Calculated properties

a-SiO₂ (1.4 free OH nm⁻²), etch step (*O)2SiF2 + HF(g) → (*O)SiF3 + *OH (HF breaking the Si-O back bond, with a neighbouring group of the surface as the proton's relay; once the site has reacted with 1 HF), fourfold-coordinated Si, initially 1.58/1.58 Å from its F neighbors and 1.59/1.61 Å from its O neighbors, 1.61 Å bond dissociates, 1.45 nm² simulation cell
functional: r2SCAN+rVV10
remark: one patch of a glass that a learned potential made; one site of one small amorphous model; other bonds change too; the surface is metastable, as it has a lower form
ZPE correction to E_a (adsorbed state → TS): -0.02 eV
vibrational zero-point correction to the saddle-point energy relative to the infinitely separated reactants: 0.06 eV
zero-point vibrational energy (ZPVE) contribution to the reaction energy from isolated reactants to product: 0.08 eV